First-principles data

* Mg_Ga near the SiO2/GaN polar-face interfaces, in the GaN, 3.5 Å away from interface 1 with SiO2, gallium face (0001): r²SCAN (remark: one site in one model; shallow levels aren't counted) charge state stable throughout the band gap of GaN -1 e
* Al replacing Ga near the interface between pseudomorphic Al0.25Ga0.75N and the GaN(0001) substrate, 6.2 Å deep in GaN from interface 1, the Ga-polar (0001) face of GaN in contact with Al0.25Ga0.75N, 4-fold N coordinated: TASK (remark: one site in one model; shallow levels aren't counted) charge state stable throughout the band gap of GaN 0.00 e